First-principles data

CaAl [Cmcm]
functional: PET-MAD-S 1.6 (machine-learned potential)
atomic volume: 27.3 Å3/atom

orthorhombic Ga<sub>4</sub>PAsSb<sub>2</sub> [Pmm2], uniaxial strain ε = -0.75% along [010]
functional: LDA
strain energy E<sub>s</sub>: 0.433 meV atom⁻¹
uniaxial normal stress (compression negative): -0.714 GPa

trigonal InAuNiSn [P3m1]
functional: r²SCAN
a: 4.152 angstrom
c lattice constant: 5.237 angstrom
density ρ: 10.39 g cm⁻³
mean nearest-neighbor separation: 2.625 angstrom

Mg4IrRhGe2 [P-6m2]
functional: r²SCAN
density ρ: 6.454 g cm⁻³
mean nearest-neighbor separation: 2.662 angstrom
a: 4.266 angstrom
c lattice constant: 8.778 angstrom
average of the 3 shortest interatomic distances from the Rh site: 2.463 angstrom

tetragonal ScIrSi<sub>3</sub> [I4mm]
functional: HSE06
lowest optical-branch frequency at the BZ center (negative for an imaginary mode): 93.96 1/cm

Co4Ni4AsP3 [I4mm], at 10 GPa
functional: PET-OMAD-S (machine-learned potential)
lowest optical-branch frequency at the BZ center (negative for an imaginary mode): 79.34 1/cm

tetragonal Bi<sub>2</sub>VSbO<sub>8</sub> [I-4], at 20 gigapascals
functional: r²SCAN
remark: without LO-TO splitting
highest optical phonon frequency at Γ: 823 1/cm

tetragonal La<sub>2</sub>FeAlO<sub>6</sub> [I4/m], (001)-plane biaxial strain: -1.5%
functional: PBEsol+DMFT
remark: not the ground state
largest persistent d-electron local moment in the paramagnet: 4.664 μB
largest unscreened (instantaneous) d-shell local moment: 4.694 μB